DFT results

Sr3Sc2O5S (P4/mmm, #123) was studied in HSE06+BSE, where its refractive index at 589 nm including excitonic effects equals 2.263.
Within HSE06+BSE, AlGa3O6 (Cm, #8) is found to have a refractive index at 589 nm including excitonic effects of 1.891.
Within HSE06+BSE, Rb2CaCl2I2 (I4/mmm) (at 4.5 GPa) is found to have a refractive index at 589 nm including excitonic effects of 1.978.
As measured, unstrained Al2O3 (rhombohedral, R-3c) has a refractive index of 1.75 (293 K). Within HSE06+BSE, aluminum oxide (R3m, #160) (ε_biax = +2.4% in the (10-10) plane, all other strains zero) is found to have a refractive index at 589 nm including excitonic effects of 1.857.
AcScSO6 (P312, #149) was studied in HSE06+BSE, where its refractive index at 589 nm including excitonic effects equals 1.970.
In experiments on SnO2 (rutile, P42/mnm), the refractive index is 2 (approximate). Within HSE06+BSE, anatase-type stannic oxide (I41/amd, #141) is found to have a refractive index at 589 nm including excitonic effects of 1.985.
YCd2SbO6 (R3) was studied in HSE06+BSE, where its refractive index at 589 nm including excitonic effects equals 2.083.
GaAlN2 (R3m) (+0.5% uniaxial strain along [11-20]) was studied in HSE06+BSE, where its refractive index at 589 nm including excitonic effects equals 2.383.